Y2Be2SiO7 (space group P-421m) by DFT (LDA) → net moment 0.0 μB per atom
La2C2Te (space group C2/m, #12) by r2SCAN+rVV10 → volume 23 Å³ per atom
Hg3Te2IBr (space group C2/m, #12), Na_Hg by r2SCAN+rVV10, against HSE06's band edges → defect's deepest level, from the nearer band edge 0.85 eV, dopant acceptor level above the valence-band top 0.85 eV
CuGaO2 grown at 650 °C (anion share 1, Cu share 1) with Mg at a doping level of 10^18.5 cm⁻³ by VASP (PBEsol with hybrid band edges) → acceptor level 0.452 eV
PdHfSrLi (space group P4/nmm, #129) by DFT-r2SCAN → density 6.47 g/cm³, energy above competing phases 80 meV/atom, states at Fermi level 0.45 per eV per atom
Ni2Ta (space group I4/mmm, #139) by DFT-PBE → energy of formation -0.3 eV per atom
SiB2O5 (space group P-42_1m, #113) by DFT-PBEsol → net moment 0.0 μB per atom
SnS grown in a hydrogen ambient (10^−2.5 bar, 295 °C, anion share 1) with Na at a doping level of 10^17.9 cm⁻³ and given a post-growth anneal at 275 °C by our DFT code (r2SCAN) (remark: hydrogen from H2 or its compound with the anion, whichever gives it the lower chemical potential) → log10 of the holes per cm³ 19.42, acceptor level 0.00141 eV, log10 of the solubility per cm³ 20.08, supersaturation -0.359 eV
IrLaSb (space group Pnma, #62), compare: mixture by RPBE against the same mixture → energy in RPBE above the mixture of its competing phases 26 meV per atom
GaN grown in a hydrogen ambient (10^0 bar, 1250 °C, anion share 1) with Mg at a doping level of 10^17.6 cm⁻³ and given a post-growth anneal at 1000 °C by our DFT code (r2SCAN) (remark: hydrogen from H2 or its compound with the anion, whichever gives it the lower chemical potential) → Fermi level at 300 K 0.188 eV
ScTiN2 (space group Fd-3m) by DFT-r2SCAN → energy of formation -2.1 eV per atom
NbZr11Rb2Te8 (space group Cmmm, #65) by DFT-r2SCAN → density 5.84 g/cm³, energy above competing phases -1 meV/atom, cohesive energy 4.89 eV/atom, states at Fermi level 0.45 per eV per atom